First-principles data

compound; space group; system; method; remark; result
supported Mn_4 cluster on bare m-HfO2(-111); -; lowest-energy 3D or upright configuration; r²SCAN+rVV10; its magnetic state differs between methods; "shortest Mn-Mn distance within the cluster 2.49 Å; shortest distance to a surface O atom 1.92 Å; net Bader charge on the cluster 0.73 e; net Hirshfeld spin moment on the cluster 18.0 μB; adhesion energy against the free cluster frozen in this shape (positive if bound) 4.86 eV"
gaseous Sr(C5Me5)2; -; name: bis(pentamethylcyclopentadienyl)strontium; binary-encounter-Bethe (BEB) theory on Hartree-Fock orbitals with an ωB97M-V threshold; not checked against measurements; "total electron-impact ionization cross section at 8 eV 0.919 Å²; total electron-impact ionization cross section at 10 eV 3.32 Å²; total electron-impact ionization cross section at 12 eV 5.38 Å²; total electron-impact ionization cross section at 15 eV 9.71 Å²; total electron-impact ionization cross section at 20 eV 20.9 Å²; total electron-impact ionization cross section at 30 eV 36.9 Å²"
3C-SiC; F-43m; Ir_Si; G₀W₀@r²SCAN + r²SCAN relaxation energies; "spin-orbit coupling matters here, and is left out; less sure for a partly filled d or f shell; not converged with the cell's size; not checked against measurements"; transition level above valence band (+1/0) 1.98 eV
isolated P⁰–Kr⁰ atom pair; -; lowest-lying state found, measured from the free-atom dissociation limit; scalar-relativistic r²SCAN; not checked against measurements; "interaction energy (0.5 Å apart) 1105.3 eV; interaction energy (0.6 Å apart) 621.2 eV; interaction energy (0.7 Å apart) 375.3 eV; interaction energy (0.8 Å apart) 243.5 eV; interaction energy (0.9 Å apart) 165.4 eV; interaction energy (1 Å apart) 113.3 eV"
Sn2Ru; I4/mcm; r2SCAN lattice parameters and atomic positions; PBEsol + Boltzmann transport with a constant mean free path; "the same calculation in r2SCAN missed its lab check; a component's sign depends on the scattering that is assumed"; "ordinary weak-field Hall coefficient at 295 K (negative if electron-like) (field along a) 1.12 ×10⁻¹⁰ m³/C; ordinary weak-field Hall coefficient at 295 K (negative if electron-like) (field along c) 1.53 ×10⁻¹⁰ m³/C; ordinary weak-field Hall coefficient at 295 K (negative if electron-like) (averaged over directions) 1.26 ×10⁻¹⁰ m³/C"
a-InGaZnO (In:Ga:Zn = 1:4:1); -; "Ga atom (bonded to 4 O; 3.54 Å from the defect) at an O vacancy holding one H (charge -1; as H on metal; the missing O was bonded to 3 Ga; nearest metals Ga at 1.5 Å, Ga at 1.6 Å, Ga at 2.1 Å, Ga at 2.7 Å and Ga at 3.4 Å)"; r2SCAN; "such values missed their lab check; a learned potential made the glass; metals trap two of the electrons, and in HSE06 such forms are almost never as stable as charge +1"; "quadrupole coupling C_Q of ⁷¹Ga 16.9 MHz; field-gradient asymmetry η 0.61"
SrTiO3–LaAlO3 perovskite superlattice with (111) orientation; -; stress-free I-4 phase, 1/1 cation-plane repeat, referred to the pseudocubic cell with a ≤ b ≤ c; PBEsol on r²SCAN+rVV10 geometries; "not checked against measurements; its symmetry isn't settled"; "mean Born effective charge of Sr along a 2.53 e; mean Born effective charge of Sr along b 2.53 e; mean Born effective charge of Sr along c 2.63 e; mean Born effective charge of La along a 4.37 e; mean Born effective charge of La along b 4.37 e; mean Born effective charge of La along c 4.57 e"
In4PdSr; Cmcm; geometry optimized at the r²SCAN level, axis convention a < c < b; LAK; -; ballistic conductance per area (across the (111) plane) 0.495 ×10¹⁵ S/m²
Al0.833Zn0.167 (fcc, random solid solution); -; -; r2SCAN; -; "lattice constant a 3.980 Å; mean Al-Al bond length 2.818 Å; mean Al-Zn bond length 2.805 Å; mean Zn-Zn bond length 2.806 Å"
unsupported (110) nanosheet comprising 8 cationic layers of t-Hf0.5Zr0.5O2 (P42/nmc); -; indexed with a = 3.6 Å, b = 3.6 Å, c = 5.2 Å, alternating Hf/Zr layers, no adsorbates; r²SCAN+rVV10; "not checked against measurements; it may have no barrier to the lower form; only metastable; the k-mesh can miss a band edge"; electron affinity (from the bulk band edge, mean of both faces) 3.17 eV
the aqueous conversion of [Sn(C3H4N2)(H2O)3]²⁺ (distorted seesaw, singlet, ligand bound by 1 ring N, protonated at ring N) to [Sn(C3H4N2)(H2O)4]²⁺ (square pyramidal, singlet, ligand bound by 1 ring N, protonated at ring N); -; "balanced by liquid water; ligand, in any protonation state: imidazole"; ωB97M-V/SMD//B3LYP-D4 with no outer waters; not checked against measurements; standard Gibbs energy change at 25 °C 11.7 kJ/mol
C substituting for Si at the coincidence interface of Si-terminated CoSi2(111) with Ru(0001); -; one solute atom per 0.86 nm², matched at 7:13 surface cells, rotated by 5.2°, Ru strained by 2% and 2%; PBEsol; "the same calculation in r2SCAN missed its lab check; an idealized interface, with no sites tried inside the Ru; the conductor would break within itself first"; Rice-Wang change in the work of separation per solute atom (negative if embrittling) (solute on the CoSi2 fracture surface) 0.45 eV
gaseous MoO2HCl; -; name: chlorohydridodioxomolybdenum; ωB97M-V without VV10//ωB97X-D3(BJ); not checked against measurements; mean static electronic polarizability 8.71 Å³
wurtzite ZnO; -; (0001) film at +2% biaxial strain, lowest unconstrained path found for polarization reversal in 48 formula units; r2SCAN; not checked against measurements; switching barrier 53.9 meV per formula unit
surface step CHC* + O* → C2* + OH* on the (111) face of copper; -; -; RPBE//rev-vdW-DF2; -; activation barrier from the separately adsorbed reactants 0.87 eV
clean W(110); -; "MoF6 adsorbed on a full inhibitor layer of 3-hexyne (bound by hexyne → C6H9* + ½ H2; 3.4 per nm²), less one molecule per cell,, A = 1.48 nm² per cell"; r²SCAN+rVV10; -; "shortest distance from the molecule's F to the surface's W 2.06 Å; height of the precursor's Mo above the undisturbed layer's top heavy atom -0.7 Å; net Bader charge of the adsorbed molecule -1.63 e"
unsupported (112) nanosheet comprising 8 cationic layers of t-ZrO2 (P42/nmc); -; indices based on a 3.6 × 3.6 × 5.2 Å unit cell, Cl substituted for 1 O per 37 Å² on each face, 2 Cl per O removed; r²SCAN+rVV10; "the same calculation in HSE06 missed its lab check; it may have no barrier to the lower form; only metastable; the k-mesh can miss a band edge"; ionisation energy (from the bulk band edge, mean of both faces) 9.16 eV
a-InGaZnO (In:Ga:Zn = 1:2:1); -; "Ga atom (bonded to 4 O; 3.68 Å from the defect) at an O vacancy holding one H (charge +1; as H on metal; the missing O was bonded to 3 In and 1 Ga; nearest metals In at 1.9 Å, In at 2.5 Å, In at 2.6 Å, Ga at 2.7 Å and Zn at 3.0 Å)"; r2SCAN; "such values missed their lab check; a learned potential made the glass; includes a lasting rearrangement of the glass"; "quadrupole coupling C_Q of ⁷¹Ga 17.5 MHz; field-gradient asymmetry η 0.82"
a-InGaZnO (In:Ga:Zn = 2:3:1); -; "In atom (bonded to 5 O and 1 H; to 6 O without the defect; 2.08 Å from the defect) at an O vacancy holding one H (charge -1; as H on metal; the missing O was bonded to 2 In, 1 Ga and 1 Zn; nearest metals In at 1.5 Å, In at 1.8 Å, In at 2.6 Å, In at 2.8 Å and Ga at 3.4 Å)"; r2SCAN; "such values missed their lab check, which had only other elements; a learned potential made the glass; metals trap two of the electrons, and in HSE06 such forms are almost never as stable as charge +1"; "quadrupole coupling C_Q of ¹¹⁵In 211 MHz; field-gradient asymmetry η 0.89"
SnO2 (P42/mnm) with Sb on 6.25% of the Sn sites (1.7×10²¹ cm⁻³); -; periodic array of neutral dopants, at the undoped r2SCAN lattice, no spin-orbit coupling; r2SCAN; not checked against measurements; "band velocity relative to the undoped band's (corrected for the array's band folding, at the Fermi surface) 1; spectral weight kept by the unfolded band (at the Fermi surface) 91 %; share of the band on Sb (at the Fermi surface) 11 %; share of the band on the replaced atom before doping (at the Fermi surface) 3.2 %"
dissociative attachment process e + IrF3 → F⁻ + IrF2 in the gas phase; -; -; CCSD(T)//ωB97X-D3(BJ); not checked against measurements; thermochemical threshold energy at 0 K -0.27 eV
single Sb atom on free-standing monolayer 1H-WSe2 with a single W vacancy; -; -; rev-vdW-DF2 on r²SCAN+rVV10 geometries; "not checked against measurements; assumes that the spin changes freely; leaving the opening costs more"; barrier to pass through the sheet from its deepest site 2.43 eV
a-InGaZnO (In:Ga:Zn = 4:1:1); -; "O atom (bonded to 2 In and 2 Ga; 2.86 Å from the defect) at an O vacancy holding one H (charge -1; as H on metal; the missing O was bonded to 3 In and 1 Ga; nearest metals In at 1.6 Å, In at 1.7 Å, In at 2.5 Å, In at 3.3 Å and In at 3.4 Å)"; LAK on r²SCAN geometries; "such values missed their lab check; a learned potential made the glass; it may ionize in a larger cell; metals trap two of the electrons, and in HSE06 such forms are almost never as stable as charge +1"; quadrupole coupling C_Q of ¹⁷O 3.60 MHz
amorphous-phase InGaZnO4; -; O atom (neighbours Zn at 1.93 Å (which has 4 O), Zn at 2.04 Å (5 O), In at 2.12 Å (5 O)), defect-free, melt-quenched sample 3, broadened by 1 eV, energy scale aligned to the experimental peak of ZnO; LAK with a full core hole on r²SCAN geometries; "such values missed their lab check; a learned potential made the glass"; "onset of the O K-edge absorption (where the cross-section reaches 0.25 Mb) 530.95 eV; centroid of the O K-edge absorption (over 528 to 548 eV) 538.26 eV; peak energy of the O K-edge absorption (1st of 4 peaks) 534.0 eV; peak energy of the O K-edge absorption (2nd of 4 peaks) 535.9 eV; peak energy of the O K-edge absorption (3rd of 4 peaks) 538.9 eV; peak energy of the O K-edge absorption (4th of 4 peaks) 544.8 eV"
(10-10)-plane 180° domain wall of wz-GaN; -; zigzag 180° wall with IDB* atomic structure, -3% biaxial strain ⊥ P_s; LDA on r²SCAN+rVV10 geometries; not checked against measurements; "wall energy 413.2 mJ/m²; barrier for the whole wall to move one step 741.8 mJ/m²"
aqueous half-reaction [Cu(C6H4O2)(H2O)2] + e⁻ ⇌ [Cu(C6H5O2)(OH)]⁻ + H2O; -; ligand, in any protonation state: catecholate; LC-ωPBE-D3(BJ)/SMD//B3LYP-D4 with no outer waters and a literature proton hydration energy; "the same calculation in ωB97M-V/SMD missed its lab check; the method's mean absolute error on like measurements is 0.44 V; a ligand is largely a radical, so the oxidation state is only formal"; standard reduction potential vs SHE 0.29 V
CH3CH2CH3* dissociation to CH3CH2CH2* + H* at the (321) surface of molybdenum; -; -; rev-vdW-DF2; this method missed its lab check; "activation barrier from the adsorbed reactant 0.51 eV; energy of the transition state relative to the gas-phase reactant -0.02 eV"
antipolar Pbca-HfO2 with 6.25% of the host cations replaced by lanthanum and 3.12% by molybdenum; -; zero external stress, random alloy modelled by one Hf29La2MoO64 SQS; r²SCAN+rVV10; -; volume per cation site 33.55 Å³
isolated Mn⁰–Cd⁰ atom pair; -; lowest-energy state found, separate α and β spatial orbitals; scalar-relativistic r²SCAN; -; "expectation value of S² (2.2 Å apart) 9.06; expectation value of S² (2.4 Å apart) 8.79; expectation value of S² (2.6 Å apart) 8.78; expectation value of S² (2.8 Å apart) 8.78; expectation value of S² (3 Å apart) 8.79"
CoAl(110) slab with Al/Co termination carrying adsorbed Al(N(CH3)2)Cl2; -; -; detailed balance with unit sticking on optB88-vdW//rev-vdW-DF2; "the same calculation in rev-vdW-DF2 missed its lab check on binding energies; some starts fell apart, so it may be short-lived"; "log10 of the desorption rate constant in s⁻¹ (200 °C) -6.0; log10 of the desorption rate constant in s⁻¹ (300 °C) -1.9; log10 of the desorption rate constant in s⁻¹ (400 °C) 1.1"
Si4O5N2 on (001) silicon; -; "Si atom (bonded to 4 Si at 2.35 to 2.44 Å; 3.8 Å from the defect's centre; 3.2 Å into the Si from the interface) at a Si vacancy (charge 0; 0.6 Å into the Si from the interface) in a stack"; HSE06; "one small model of the interface; atoms move off their sites"; intrinsic-atomic-orbital (IAO) charge of Si (ground state) -0.04 e
ZnTe; F-43m; slip by 1/2[1-10] on (110); LDA on r²SCAN geometries; not checked against measurements; unstable stacking fault energy (also relaxed sideways) 780 mJ/m²